formula	symmetry	system	theory	remark	result	expt.
cubic Mg₃MnO₄	Pm3̄m, no. 221	under biaxial strain of -1% in the (001) plane	rigid-ion Morse (force field)	-	mean atomic volume 10 Å3/atom	-
orthorhombic MnSnO₄	Cmmm, no. 65	-	PET-OMat-S (machine-learned potential)	-	G_VRH 75.83 GPa; Young's modulus (Voigt–Reuss–Hill average) 198.6 GPa; Voigt-Reuss-Hill Poisson ratio ν_VRH 0.309; isotropic aggregate VP 6.835 km s⁻¹; polycrystalline transverse sound velocity 3.591 km s⁻¹; Debye temperature (elastic) 534.6 K	-
tetragonal Li₂TaAsO₆	P4/m, no. 83	-	MACE-MPA-0 (machine-learned potential)	-	elastic modulus C44 86.17 GPa; Voigt-Reuss-Hill Poisson ratio ν_VRH 0.215; isotropic aggregate VP 7.193 km s⁻¹; polycrystalline transverse sound velocity 4.334 km s⁻¹; Debye temperature (elastic) 648.9 K	-
monoclinic MnFe₄Ni₁₁	Cm, no. 8	under biaxial strain of -1.2% in the (010) plane	PBE	-	mean atomic volume 11 Å3/atom	-
cubic diamond (carbon)	-	under biaxial strain of -1% in the (001) plane	PBE	without LO-TO splitting	top zone-centre optical mode 1316 cm^-1	unstrained C (diamond, Fd-3m): highest zone-centre phonon 1331 cm⁻¹ (Raman)
theta-tantalum(III) nitride	P6̄m2, no. 187	-	PBE	-	min. optical phonon freq. at Γ (imag. as negative) 511.3 cm^-1	-
2H-CuInO2	P63/mmc	-	PBE	-	G_VRH 36.23 GPa; Young's modulus (Voigt–Reuss–Hill average) 98.75 GPa; elastic modulus C11 162.9 GPa; elastic modulus C12 68.31 GPa; elastic modulus C13 93.12 GPa	-
hexagonal Rb₃Ag₃Bi₂	P6̄m2, no. 187	-	PBE	-	heat of formation 0.1 eV atom⁻¹	-
ZrTiGe2	Cmmm	-	PET-OMAD-S (machine-learned potential)	-	heat of formation -0.6 eV atom⁻¹	-
CoPt2NiAl4	Amm2	-	PBEsol	-	mean atomic volume 13 Å3/atom	-
WMoSe3Te	P3m1	-	PBEsol	-	calculated minimum direct band gap 0.913 eV	-
rhombohedral BeZnSe₂	R3m, no. 160	-	PBEsol	-	mean atomic volume 20 Å3/atom	-
rhombohedral Hf₂ZrS₆	R3̄, no. 148	+2% biaxial strain parallel to (0001), zero out-of-plane strain	PBE+D3(BJ)	-	average distance from each atom to its closest neighbor 2.554 Å; shortest center-to-vertex distance in the Zr coordination polyhedron 2.574 Å; maximum first-shell bond length around zirconium 2.574 Å	-
tetragonal BaSrO₂	P4/mmm, no. 123	at a pressure of 12 GPa	GW (G0W0@PBE)	-	calculated minimum direct band gap 3.111 eV	-
Co3Pd	R-3m	-1% biaxial strain in the (0001) plane	PBEsol	-	strain component in the direction normal to (0001) 0.644 %	-
monoclinic ZrPtSe₄	P2/m, no. 10	+1.5% [100] uniaxial strain	PBE+D3(BJ)	-	mean atomic volume 22 Å3/atom	-
cubic dilithium oxide	Pn3̄m, no. 224	-	LDA	-	mh* (harmonic average over directions) 1.938 m_e	-
trigonal CuBiSbCl	P3m1, no. 156	at a pressure of 1 GPa	PBE+D3(BJ)	-	calculated E_gap 0.4 eV	-
cubic In₃BP₄	P4̄3m, no. 215	-	GLLB-SC	-	CBM effective mass 0.27 m_e	-
SnGeSeTe	-	freestanding sheet	LDA	-	lattice parameter a 4.144 Å; lattice parameter b 4.469 Å; average distance from each atom to its closest neighbor 2.680 Å; out-of-plane distance between the outermost atoms 2.807 Å; shortest center-to-vertex distance in the Se coordination polyhedron 2.661 Å; maximum first-shell bond length around selenium 2.670 Å	-
hexagonal ZrSiC₂	P6₃mc, no. 186	-	PET-MAD-S 1.6 (machine-learned potential)	-	heat of formation 0.0 eV atom⁻¹	-
hexagonal WVSb₂	P6̄m2, no. 187	-	PBEsol	doubtful: it includes the strain energy of another functional's geometry	heat of formation 0.3 eV atom⁻¹	-
tetragonal NbAg	P4/nmm, no. 129	-	MACE-MPA-0 (machine-learned potential)	-	heat of formation 0.1 eV atom⁻¹	-
orthorhombic lanthanum monosilicide	Cmcm, no. 63	-	r2SCAN	-	DOS within ~0.2 eV of EF 0.822 states/eV per atom; mean Fermi velocity ⟨vF⟩ 3.306 10⁵ m/s	-